When Cu substituting for Fe (site 4 of 4) in MnFe9Co2 in P4/mmm (1 in 18) is calculated with r2SCAN meta-GGA, the D(E) averaged from about 0.4 eV below to about 0.4 eV above EF is 0.694 states/eV per atom, the spin polarization ratio near the Fermi energy is -34.73 %, the M_tot per cell is 57.52 μ_B and the largest local spin magnetic moment μ_spin is 2.762 μ_B.